DFT results

With r²SCAN+rVV10, we obtain for a surface Si atom (bonded to 3 Co and 2 Si, and to N of the adsorbate; level with the adsorbate-free surface's top heavy atom; one of 2 alike) beside reacted Sn(NMe2)4 (split into C6H18N3Sn (on Co and Si) and C2H6N (on Si)) on uncovered (111) face of CoSi₂ with a terminal silicon–cobalt–silicon trilayer (θ = 0.91 nm⁻²) (remark: other products may be lower) a shortest Si–Co bond of 2.27 Å, a longest Si–Co bond of 2.32 Å, a shortest Si–Si bond length of 2.55 Å, a d_max(Si–Si) of 2.62 Å and a substrate–adsorbate bond distance d(Si–N) of 1.90 Å.